With PET-OMat-S (machine-learned potential), we obtain for TaFeB4 (space group P6/mmm) a second-order elastic constant C44 of 158.3 GPa, a polycrystalline Poisson's ratio ν (Hill average) of 0.221, a longitudinal sound velocity vl (polycrystalline) of 7.333 km s⁻¹, a shear sound speed (polycrystalline) of 4.390 km s⁻¹ and a Debye temperature from elastic constants of 719.9 K.
Calculations on In5AlP6 (space group R3) with PET-OMAD-S (machine-learned potential) yield a second-order elastic constant C44 of 26.79 GPa, an ω_max(Γ) of the simulation cell of 393.7 cm⁻¹, a polycrystalline Poisson's ratio ν (Hill average) of 0.300, an empirical Vickers hardness estimate of 4.682 GPa, a longitudinal sound velocity vl (polycrystalline) of 4.938 km s⁻¹ and a shear sound speed (polycrystalline) of 2.641 km s⁻¹.
With HSE, we obtain for the Ba-Pt-Au compound BaPt₂Au₃ (space group P6/mmm) a second-order elastic constant C44 of 52.77 GPa, a polycrystalline Poisson's ratio ν (Hill average) of 0.331, a longitudinal sound velocity vl (polycrystalline) of 3.418 km s⁻¹, a shear sound speed (polycrystalline) of 1.719 km s⁻¹ and a Debye temperature from elastic constants of 208.0 K.
Calculations on the V-Pt compound V₄Pt (space group R-3m) with MEAM (force field) yield a second-order elastic constant C44 of 63.77 GPa, a polycrystalline Poisson's ratio ν (Hill average) of 0.325, a longitudinal sound velocity vl (polycrystalline) of 5.346 km s⁻¹, a shear sound speed (polycrystalline) of 2.720 km s⁻¹ and a Debye temperature from elastic constants of 375.6 K.
Calculations on Ba2MgAu6Si (space group R-3m) with GGA-PBEsol yield a second-order elastic constant C44 of 15.09 GPa, a polycrystalline Poisson's ratio ν (Hill average) of 0.366, a longitudinal sound velocity vl (polycrystalline) of 3.047 km s⁻¹, a shear sound speed (polycrystalline) of 1.400 km s⁻¹ and a Debye temperature from elastic constants of 163.2 K.
With PET-OMAD-S (machine-learned potential), we obtain for Ca3AgIn2 (space group P4/mmm) a second-order elastic constant C44 of 31.37 GPa, a polycrystalline Poisson's ratio ν (Hill average) of 0.293, a longitudinal sound velocity vl (polycrystalline) of 3.586 km s⁻¹, a shear sound speed (polycrystalline) of 1.942 km s⁻¹ and a Debye temperature from elastic constants of 216.9 K.
Calculations on Y8GaSe4S3 (space group R-3m) with PET-OMAD-S (machine-learned potential) yield a second-order elastic constant C44 of 64.23 GPa and a polycrystalline Poisson's ratio ν (Hill average) of 0.302.
Calculations on Co2Cu5Al (space group R-3m) with SevenNet-l3i5 (machine-learned potential) yield a second-order elastic constant C44 of 42.92 GPa and a polycrystalline Poisson's ratio ν (Hill average) of 0.367.
Calculations on Rb2PdH4 (space group P42/mnm) with r²SCAN yield a second-order elastic constant C44 of 5.76 GPa, a polycrystalline Poisson's ratio ν (Hill average) of 0.303, a longitudinal sound velocity vl (polycrystalline) of 2.718 km s⁻¹, a shear sound speed (polycrystalline) of 1.444 km s⁻¹ and a Debye temperature from elastic constants of 174.1 K.
With MACE-MPA-0 (machine-learned potential), we obtain for Ge1 Sc2 Te1 (space group P6₃/mmc) a second-order elastic constant C44 of 57.21 GPa, a polycrystalline Poisson's ratio ν (Hill average) of 0.224, a longitudinal sound velocity vl (polycrystalline) of 4.938 km s⁻¹, a shear sound speed (polycrystalline) of 2.946 km s⁻¹ and a Debye temperature from elastic constants of 339.4 K.
With MACE-MPA-0 (machine-learned potential), we obtain for the Hf-Fe-In compound Hf₂FeIn (space group P4/mmm) a second-order elastic constant C44 of 23.86 GPa, a polycrystalline Poisson's ratio ν (Hill average) of 0.368, a longitudinal sound velocity vl (polycrystalline) of 3.632 km s⁻¹, a shear sound speed (polycrystalline) of 1.660 km s⁻¹ and a Debye temperature from elastic constants of 210.2 K.
Calculations on the Co-Pt-Ni compound CoPt₂Ni₂ (space group R3m) with EAM (force field) yield a second-order elastic constant C44 of 60.47 GPa, a polycrystalline Poisson's ratio ν (Hill average) of 0.353, a longitudinal sound velocity vl (polycrystalline) of 4.268 km s⁻¹, a shear sound speed (polycrystalline) of 2.032 km s⁻¹ and a Debye temperature from elastic constants of 291.6 K.